{"compound": "niobium diarsenide", "space_group": "C2/m", "system": "Fe-on-As substitution (8-fold site), 1 in every 24 substituted", "method": "PBEsol", "net spin moment of the cell [μB]": 1.007, "largest spin moment on one atom [μB]": 2.054}
{"compound": "Ni4CoMn5", "space_group": "P4/m", "method": "r2SCAN", "volume [Å³ per atom]": 12.3}